Simulation summary

Within r2SCAN, Li on Hf's site in monoclinic HfO2 (P21/c) (in its lowest form at each charge) (remark: not checked against measurements) is found to have a P_min (q = -3, E_F at VBM), lowest principal value of the elastic dipole tensor P_ij (P > 0 for expansion) of 1.6 eV, a second-largest principal value of the elastic dipole tensor P_ij at q = -3 with the Fermi level at the valence band edge (positive sign for expansion) of 3.2 eV and a highest principal component of the elastic dipole tensor, P_max (charge state -3, Fermi level at the valence band maximum, positive for expansion of the host) of 15.3 eV.
Migration of the B interstitial in hexagonal TaN (#187) (at rest B takes a site of N and pushes that atom out) was studied in r2SCAN (remark: not checked against measurements; the path seems to pass a lower site, so the real barrier is higher; reaching this path from the most stable site may cost more), where its activation barrier for 3D migration neglecting zero-point vibrational energy equals 2.76 eV and its migration energy for three-dimensional diffusion including zero-point energy equals 2.75 eV.
A N antisite on the Ga site in wurtzite GaN (#186) (charge +1, spin 1/2, about C3v symmetry, nucleus: N with 3 Ga at 1.87 Å, 2.5 Å from the atom with the most spin) was studied in HSE06, where its isotropic ¹⁴N hfcc equals 31.1 MHz, its nitrogen-14 anisotropic hyperfine parameter (A∥ − a)/2 equals 10.2 MHz, its ¹⁴N nuclear quadrupole coupling constant equals -0.69 MHz, its electric field gradient asymmetry parameter equals 0.00, its Voronoi spin population of the atom equals 0.203 electrons and its local s-channel spin population (PAW-sphere projection) equals 0.013 electrons.
The reaction O-[C3H9Si]* + AlMe3 → O-AlMe2* + [C3H9Si]Me (AlMe3 = trimethylaluminium) at a full inhibitor layer of (dimethylamino)trimethylsilane (bound by SiMe3(NMe2) + H* → SiC3H9* + C2H7N; 2.8 per nm²), less one molecule per cell, on amorphous SiO₂ surface with an OH density of 4.1 nm⁻² (1.45 nm² cell, gas at 10 Pa) was studied in transition-state theory on ωB97M-V//r2SCAN+rVV10 (remark: not checked against measurements; one patch of a glass that a learned potential made; the slab has a lower form; with estimated vibrations), where its log10 of net reaction events per site per second at 150 °C, disregarding competing reactions equals -15.5, its log10 of net reaction events per site per second at 250 °C, disregarding competing reactions equals -12.9 and its log10 of net reaction events per site per second at 350 °C, disregarding competing reactions equals -11.1.
An Al atom (bonded to 5 O at 1.77 to 1.98 Å; 3.7 Å into the amorphous Al2O3 from the electrode's outer plane) in a stack of amorphous Al₂O₃ sandwiched between two Ru(0001) electrodes was studied in PBEsol ΔSCF on r2SCAN geometries (remark: atoms' shifts narrowly missed their lab check; one small model of the interface; the stack has a lower, rebuilt form; the oxide's binding energies are probably too high), where its Al 2p XPS peak position in binding energy (E_F = 0, calibrated to one measured peak) equals 74.65 eV.
Within transition-state theory on HSE06-D3(BJ)//r2SCAN+rVV10, the etch step (*Si)2Si(OH)2 + H2O(g) → (*Si)Si(OH)3 + *SiH (H2O breaking the Si-Si back bond; once the site has reacted with 1 H2O) on (111) surface of silicon with every outermost atom terminated by a single hydrogen atom (1.15 nm² cell) (remark: r2SCAN+rVV10 missed its lab check on barriers) is found to have a log10 reaction rate (s⁻¹ per free site, from gas, 1 Torr, 25 °C) of -13.6, a log10 reaction rate (s⁻¹ per free site, from gas, 1 Torr, 250 °C) of -7.2, a log10 reaction rate (s⁻¹ per free site, from gas, 1 Torr, 600 °C) of -3.8, a common logarithm of the rate coefficient in s⁻¹ for crossing the barrier from the adsorbed state at 25 °C of -10.0, a common logarithm of the rate coefficient in s⁻¹ for crossing the barrier from the adsorbed state at 250 °C of -0.9 and a common logarithm of the rate coefficient in s⁻¹ for crossing the barrier from the adsorbed state at 600 °C of 3.9.
The etch step *AlF + HF(g) → *AlF-F + H (on 1 N) (HF splitting its H-F bond) on AlN(0001), with three F for every four top Al atoms (at a site with one N that starts bonded to Al at 1.91, Al at 1.91, Al at 1.91 and Al at 1.91 Å, 1.00 nm² cell) was studied in rev-vdW-DF2//r2SCAN+rVV10 (remark: not checked against measurements; a higher saddle may lie on the way; the polar slab has an unscreened field; the saddle covers only a later part of the step; the saddle covers only part of the step), where its activation energy of the reverse reaction equals 0.67 eV.
Within HSE06 + a hydrogenic model with r2SCAN's band mass, a Bi dopant on a Te site in alpha-GeTe (#160) (remark: spin-orbit coupling matters here, and is left out; this method missed its lab check) is found to have a trap level E_t − E_v (0/1-) of 0.00 eV and a trap depth E_c − E_t (0/1-) of 0.73 eV.
Within r2SCAN ΔSCF, the F–H complex (F_S–Hᵢ) in 2H-MoS₂ (2H polytype, at the measured lattice, charge 0, atom: Mo with 1 H at 1.64 Å and 5 S at 2.38 to 2.39 Å, 1.6 Å from the defect) (remark: such values missed their lab check, which had only other elements) is found to have a Mo 3d core-electron binding energy shift (ΔCEBE) relative to the pristine lattice of -0.51 eV, an initial-state contribution to the Mo 3d core-level shift relative to the perfect crystal of -0.59 eV and a final-state term of the Mo 3d CLS (referenced to the defect-free bulk) of 0.08 eV.
Within transition-state theory on optB88-vdW//r2SCAN+rVV10, the reaction pyridine → C5H4N* + H* (by C-H scission) on clean TiSi₂(001) with the C54 structure (1.57 nm² cell, gas at 10 Pa) (remark: r2SCAN+rVV10 missed its lab check on sticking probabilities; other bonds change too; the slab has a lower form) is found to have an Arrhenius parameter E_a for the rate constant from the adsorbed state at 250 °C of 0.44 eV, a log10 of the first-order rate constant for reaction of the adsorbed species, in s⁻¹, at 250 °C of 9.1, a common logarithm of the rate coefficient for the reverse process (per second) at 250 °C of 7.2 and a log10 of the reaction probability at 250 °C of 0.0.
Within RPBE//rev-vdW-DF2, the reaction Mo(N(CH3)2)4* → Mo(N(CH3)2)3* + N(CH3)2* on Mo(110) precovered with 24.0 B per nm² (1.75 nm² cell) (remark: the saddle has no imaginary mode on a rigid slab; the surface itself rearranges; the search may have missed a lower arrangement of the layer; the top lies below the separated reactants or products) is found to have a forward activation barrier from the adsorbed reactant of -0.07 eV and a transition-state energy referenced to the vapour-phase reactant of -1.05 eV.
A C atom (bonded to 2 H, N and C; one of 3 alike) of intact adsorbed NEt3 on adsorbate-free Ru(0001) (coverage 0.99 per nm²) was studied in r2SCAN on r2SCAN+rVV10 geometries, where its Bader effective charge of carbon in the ground state equals 0.32 e, its q_Bader(C) with the core hole (hole charge included) equals -0.78 e, its increase in the adsorbate's Bader electron population with the core hole (an overestimate of the charge transfer) equals 0.46 and its range (max − min) of C 1s shifts over like atoms in the initial-state approximation equals 0.05 eV.
the reaction HCN* → CH* + N* on Al/Ni-terminated NiAl(110) was studied in rev-vdW-DF2 (remark: not checked against measurements), where its reaction energy for separately adsorbed reactants and products equals -0.12 eV.
Cu at the fcc Ir Σ7 (321)[1̄11] symmetric tilt GB (one solute atom per 0.83 nm²) was studied in PBEsol (remark: only its sign in r2SCAN was checked against measurements), where its Rice-Wang embrittlement energy per solute atom, signed negative for embrittlers and positive for cohesion enhancers, solute at its lowest-energy site on either fracture surface equals -1.19 eV.
The reaction Si-O + HCl → Si-Cl + H-O of one molecule with one Si-O bond in organosilicate glass (SiCOH) with CH2 as a quarter of its bridges (modelled as Si32C16O48H32) (at one 1.63 Å bond picked as typical, with the attacked Si bonded to 3 O and 1 C, and the leaving O to 2 Si at an angle of 140° to the bond) was studied in rev-vdW-DF2 on r2SCAN+rVV10 geometries (remark: not checked against measurements; the glass is a bond-switching model), where its initial-state energy (molecule next to the bond) referenced to the free gas and the bare glass equals -0.33 eV.
wurtzite AlN doped with 16.7% Y on the cation sites ((0001) film at -3% biaxial strain, one quasi-random Al40Y8N48 cell, lowest unconstrained path found for polarization reversal in 48 formula units) was studied in HSE06 on r2SCAN+rVV10 geometries, where its calculated bandgap energy (at the transition state) equals 4.13 eV.
Within ωB97M-V/C-PCM//B3LYP-D4, Si-N bond breaking by H2O (aqueous, Si3N4 cluster model Si(NH₂)₂F-NHSiH₃) (6 further explicit waters, in pure water, an alternative to the lowest path found, associative path) (remark: this method missed its lab check; ωB97M-V's Si-N barriers are far below those from measured etch rates) is found to have a maximum Gibbs energy rise from the reactants or any minimum to a later transition state at 25 °C of 65.1 kJ mol⁻¹.
An In atom (bonded to 5 O; 3.40 Å from the defect) at interstitial H (charge -1; as H on metal; nearest metals In at 1.7 Å, In at 2.1 Å, Zn at 2.5 Å, In at 3.2 Å and In at 3.4 Å) in amorphous multicomponent oxide with In, Ga and Zn cations in a mole ratio of 2:1:1 was studied in r2SCAN (remark: not checked against measurements; a learned potential made the glass; usually not the lowest form at this charge; includes a lasting rearrangement of the glass; without the cell's charged background, about 0.2 eV higher per unit of positive charge; with the core hole its sign may differ), where its In 1s binding energy shift without final-state effects, relative to the In average in the defect-free film equals 0.06 eV and its initial-state In 1s core-level binding energy shift relative to the same atom in the defect-free structure equals 0.20 eV.
A Cl atom (bonded to Ta, and to Ni of the surface; Cl-Ta 2.39 Å, Cl-surface Ni 2.26 Å) of intact adsorbed TaCl5 on bare NiSi(010), in the setting Pnma, whose b is the shortest axis (coverage 0.89 per nm²) was studied in PBEsol ΔSCF on r2SCAN+rVV10 geometries (remark: its lab check passed, but had no case like this; the thin slab distorts; the surface is metastable, as it has a lower form; at best metastable, as a reacted form is lower), where its BE(Cl 2p3/2) relative to the Fermi edge with single-line experimental calibration equals 199.16 eV.
Within r2SCAN, an O atom (bonded to 3 Ga; 2.79 Å from the defect) at an O vacancy holding one H (charge +1; as H on metal; the missing O was bonded to 3 Ga; nearest metals Ga at 1.7 Å, Ga at 1.8 Å, Ga at 2.2 Å, Ga at 3.5 Å and Ga at 3.5 Å) in amorphous gallium zinc oxide with an atomic Ga:Zn ratio of 5:1 (remark: such values missed their lab check; a learned potential made the glass) is found to have a ¹⁷O NMR quadrupolar coupling parameter C_Q of 4.89 MHz and a quadrupolar asymmetry parameter η_Q of 0.27.
the gas-phase dissociative electron attachment e⁻ + Ni(EtCp) → Ni + EtCp⁻ was studied in ωB97M-V//ωB97X-D3(BJ) (remark: not checked against measurements), where its minimum energy thermochemically required for the reaction at 0 K equals 1.14 eV.
Within r2SCAN, WSi2 (I4/mmm) (C11b structure, in shear on (010) along [100], other stresses relaxed) is found to have a min. phonon freq. (14% shear strain, small-supercell q-points, excl. Γ acoustic modes, imaginary if < 0) of 1.30 THz.
a shorted capacitor of wurtzite Al0.67Sc0.33N (0001) between Ta(111) electrodes (8 cation planes thick, ordered alloy with zigzag chains of the rarer cation, bcc Ta strained to fit the film, single domain) was studied in r2SCAN+rVV10 (remark: this method missed its lab check; the electrode is strained by up to 5.3%; an electrode reconstructed; an interface reacted; includes any change in the interface's bonding), where its electron barrier change ΔΦ_n upon polarization switching (away from the electrode minus toward it) equals 0.47 eV, its electron barrier change ΔΦ_n upon switching, scaled to the thick-film limit (polarization away from the electrode minus toward it) equals 0.49 eV and its effective screening length of the metal–ferroelectric interface equals 0.020 Å.
Within harmonic transition-state theory on rev-vdW-DF2, the MoO(a) → Mo(a) + O(a) dissociation step on the Si-terminated Mo₅Si₃(110) facet (remark: this method missed its lab check on barriers; the saddle has no imaginary mode on a rigid slab) is found to have a log10 k_fwd (s⁻¹) at 200 °C of 4.7, a log10 k_fwd (s⁻¹) at 300 °C of 6.0, a log10 k_fwd (s⁻¹) at 400 °C of 6.9 and a log10 of the reverse rate coefficient in s⁻¹ per surface site at 300 °C, for unit coverages of the reacting species of 8.5.